crystal  case  method  remark  core-level C 1s binding energy (from the vacuum level of the adsorbate-free surface, calibrated to one measured line) [eV]
bare monoclinic HfO2(001)  C atom (in C4H10AlO; bonded to 3 H and C; one of 2 alike) of reacted AlMe2(OiPr) (split into C4H10AlO (on Hf and O) and CH3 (on Hf)), coverage 0.95 per nm²  PBEsol ΔSCF on r²SCAN+rVV10 geometries  its lab check passed, but had no case like this; the surface is metastable, as it has a lower form; other products may be lower  290.30
OH-terminated α-cristobalite SiO$_2$(101) bearing 4.9 single Si–OH groups per square nanometer  C atom (in C8H17N2Ni; bonded to 2 N and C) of the adsorbed product of the step O-H* + Ni(iPr-amd)2 → O-Ni(iPr-amd)* + HiPr-amd (iPr-amd = N,N'-diisopropylacetamidinato), coverage 0.61 × 10¹⁴ cm⁻²  HSE06 ΔSCF on r²SCAN+rVV10 geometries  its lab check passed, but had no case like this; the product may have lower forms; less sure, as electrons probably drifted into a level that the hole pulls down  292.68
clean (1$\bar{1}$02)-oriented α-Al$_2$O$_3$ surface  C atom (bonded to 2 O and C, and to O of the surface) of intact adsorbed acetic acid, coverage 0.82 × 10¹⁴ cm⁻²  HSE06 ΔSCF on r²SCAN+rVV10 geometries  at best metastable, as a reacted form is lower  295.13